DFT results

crystal & case & method & remark & result \\
\hline
α-cristobalite SiO$_{2}$(101) with a single-silanol density of 4.9 nm⁻² & reaction O-WF5* + iPrOH → O-WF4(OiPr)* + HF (co-reactant's ligand exchange; following O-H* + WF6 → O-WF5* + HF; the grafted W is bonded to one O of the surface), simulation cell of area 1.63 nm² & rev-vdW-DF2//r2SCAN+rVV10 & r2SCAN+rVV10 missed its lab check on barriers & E$_{a}$ (from the adsorbed state) 0.99 eV; barrier height measured from the separated reactants 0.10 eV; reverse activation energy relative to the adsorbed products 0.70 eV \\
Si(100)-(2×1), with one Cl on each dimer atom & etch step (*Si)2(*SiCl)CCl → the surface without it + CCl2(g) (CCl2 leaving, with its neighbour's Cl; C in place of the reacting Si atom), 1.18 nm² cell & rev-vdW-DF2//r2SCAN+rVV10 & r2SCAN+rVV10 missed its lab check on barriers; a spin crossing wasn't calculated; for the first to leave a perfect terrace; the products lie above the transition state; the saddle covers only part of the step & activation barrier 4.72 eV \\